Computed values

According to DFT-PBE, V2Ir7 (Cmmm) has a total magnetic moment per atom of 0.00 μB per atom.
According to DFT-r2SCAN, Rb2CuCl6 (C2/c) has a total magnetic moment per atom of 0.00 μB per atom.
According to DFT-r2SCAN, Ti3As2Se (P6_3/mmc) has a total magnetic moment per atom of 0.00 μB per atom.
According to r²SCAN+U, KAgNiF6 (F-43m) has a total magnetic moment per atom of 0.00 μB per atom.
According to r²SCAN+rVV10, YNiIn2 (Cmcm) has a total magnetic moment per atom of 0.00 μB per atom.
At the r²SCAN+rVV10 level, RbLiMnTe2 (I-4m2) shows a total magnetic moment per atom of 0.00 μB per atom.
According to DFT-r2SCAN, NpFeSi2 (P2_1/m) has a total magnetic moment per atom of 0.00 μB per atom.
At the DFT-r2SCAN level, GdZnBr5 (P4/n) shows a total magnetic moment per atom of 0.00 μB per atom.
At the DFT-r2SCAN level, Na4FeO3 (Cc) shows a total magnetic moment per atom of 0.00 μB per atom.
According to r²SCAN+rVV10, Sr2TeBr2 (P-3m1) has a total magnetic moment per atom of 0.00 μB per atom.
At the DFT-r2SCAN level, Ba2LaPaO6 (Fm-3m) shows a total magnetic moment per atom of 0.00 μB per atom.
At the DFT-r2SCAN level, CeCo5P3 (Cmcm) shows a total magnetic moment per atom of 0.09 μB per atom.
According to DFT-r2SCAN, Ag2CoCrO4 (P-3m1) has a total magnetic moment per atom of 0.00 μB per atom.
According to DFT-PBEsol, BaCu2O2 (C222) has a total magnetic moment per atom of 0.00 μB per atom.
At the r²SCAN+rVV10 level, InRe3Se4Br2 (P-1) shows a total magnetic moment per atom of 0.00 μB per atom.
According to DFT-r2SCAN, KCu2F5 (Cmmm) has a total magnetic moment per atom of 0.00 μB per atom.
At the DFT-r2SCAN level, Hf3CoNi2Ga3 (P-62m) (remark: the magnetic order is undecided) shows a total magnetic moment per atom of 0.00 μB per atom.
At the DFT-PBE level, V3B2O8 (R3m) shows a total magnetic moment per atom of 0.00 μB per atom.
At the r²SCAN+rVV10 level, LaPtAu (Pmma) shows a total magnetic moment per atom of 0.00 μB per atom.
At the r²SCAN+rVV10 level, La2NbReN6 (P2_1) shows a total magnetic moment per atom of 0.00 μB per atom.
According to DFT-r2SCAN, MnSn (P6_3/mmc) (remark: the magnetic order is undecided) has a total magnetic moment per atom of 1.64 μB per atom.
At the DFT-r2SCAN level, ThMoTe2O9 (C2/c) shows a total magnetic moment per atom of 0.00 μB per atom.
At the DFT-r2SCAN level, Cs2HgMnCl6 (P4/mmm) shows a total magnetic moment per atom of 0.00 μB per atom.
According to r²SCAN+U+rVV10, ScTi2Cl6 (C2) has a total magnetic moment per atom of 0.11 μB per atom.
At the DFT-r2SCAN level, LiMn2Se2S (Cc) shows a total magnetic moment per atom of 1.50 μB per atom.
According to DFT-r2SCAN, KN5 (Cmcm) has a total magnetic moment per atom of 0.00 μB per atom.
At the DFT-r2SCAN level, ZnMnS2 (Pna21) shows a total magnetic moment per atom of 0.00 μB per atom.
At the r²SCAN+rVV10 level, RbNbO3 (I-43m) shows a total magnetic moment per atom of 0.00 μB per atom.
According to r²SCAN+rVV10, Na5BiS4 (Immm) has a total magnetic moment per atom of 0.00 μB per atom.
At the DFT-r2SCAN level, ScIr2B2 (Fddd) shows a total magnetic moment per atom of 0.00 μB per atom.
At the DFT-r2SCAN level, TaFeSi (Pnma) shows a total magnetic moment per atom of 0.00 μB per atom.
At the r²SCANh level, CsAgMnF6 (Imma) shows a total magnetic moment per atom of 0.33 μB per atom.